We ran r2SCAN meta-GGA on YAu3In (space group Pmmn) and found that its colour CIELAB (L*) is 81, its colour CIELAB (a*) is 2, its colour CIELAB (b*) is 6 and its colour CIELAB (C*) is 6.

When Ca2Pd12Si7 (space group P-3) is calculated with r2SCAN meta-GGA, the colour CIELAB (L*) is 77, the colour CIELAB (a*) is 3, the colour CIELAB (b*) is 1 and the colour CIELAB (C*) is 3.

When orthorhombic Ca2Ag4Al5 (space group No. 71) is calculated with r2SCAN meta-GGA, the colour CIELAB (L*) is 79, the colour CIELAB (a*) is 3, the colour CIELAB (b*) is -1 and the colour CIELAB (C*) is 3.

We ran r2SCAN meta-GGA on orthorhombic LuTaB4 (space group No. 71) and found that its colour CIELAB (L*) is 77, its colour CIELAB (a*) is 2, its colour CIELAB (b*) is 4 and its colour CIELAB (C*) is 5.

When tetragonal BaMg9Al2 (space group No. 141) is calculated with r2SCAN meta-GGA, the colour CIELAB (L*) is 90, the colour CIELAB (a*) is 0.00, the colour CIELAB (b*) is -2 and the colour CIELAB (C*) is 2.

We ran r2SCAN meta-GGA on orthorhombic Ba2AuGa5 (space group No. 63) and found that its colour CIELAB (L*) is 78, its colour CIELAB (a*) is 0.00, its colour CIELAB (b*) is 0.00 and its colour CIELAB (C*) is 1.

When trigonal La2Ag6In (space group No. 164) is calculated with r2SCAN meta-GGA, the colour CIELAB (L*) is 83, the colour CIELAB (a*) is 0.00, the colour CIELAB (b*) is 9 and the colour CIELAB (C*) is 9.

We ran r2SCAN meta-GGA on SnAs3 (space group Pmm2) and found that its colour CIELAB (L*) is 84, its colour CIELAB (a*) is 4, its colour CIELAB (b*) is 0.00 and its colour CIELAB (C*) is 4.